Calculated properties

1. V_O–N complex near the a-HfO2/a-SiO2 interface, at a depth of 5.5 Å in amorphous HfO2 from interface 1: HSE (remark: one site in one model; a metastable level; includes a wider rearrangement of the stack; this method missed its lab check) ε(+2/+1) − E_VBM, a-HfO2 2.31 eV